Calculated properties

trigonal TaNbN (P3m1) by r2SCAN => volume 13.6 Å³/atom
monoclinic ordered ZrI₁.₅Br₁.₅ (Pm) by r²SCAN+rVV10 => calculated band gap 0.00 eV
trigonal In₂GaP₂Sb (P3m1) by WC => volume 26.9 Å³/atom
tetragonal ordered Si₀.₅Sn₀.₅ (I4̄m2) by revTPSS => density of states within about 0.2 eV of the Fermi level 0.396 states/eV per atom, mean Fermi velocity 12.65 10⁵ m/s
monoclinic Rb₂GeS₃ (C2/m), +1% (100) biaxial strain by PBE0@PBE => calculated smallest direct gap 4.112 eV
InSbTe₃, two-dimensional structure, -1% in-plane biaxial strain by PBEsol => energy relative to the unstrained cell 1.601 meV/atom, mean in-plane stress, positive in tension -0.798 N/m
rhombohedral PbBi₂SnO₆ (R3) by PBE => volume 16.8 Å³/atom
GaPSe4 (I-4) by RPBE => volume 30.6 Å³/atom
cubic LiBiHfTiO₆ (F4̄3m), at 12 GPa by r2SCAN => lattice constant a 7.771 Å, density 7.620 g/cm³, mean distance to the nearest neighbour 2.074 Å, shortest distance from Hf to its first shell of neighbours 1.993 Å, longest distance from Hf to its first shell of neighbours 1.993 Å, change in volume -5.435 %
h-boron nitride, at 0.5 GPa by HSE06@PBE => calculated band gap 4.70 eV; vs experimental value: BN (hexagonal, P63/mmc) at ambient pressure: band gap 6.0 eV (direct)
orthorhombic BaSnZr₂O₆ (Pmm2), +1% (001) biaxial strain by PBEsol => volume 14.7 Å³/atom
BaFe2HfO6 (R3), -3.6% biaxial strain in the (0001) plane by PBE+U => calculated band gap 1.70 eV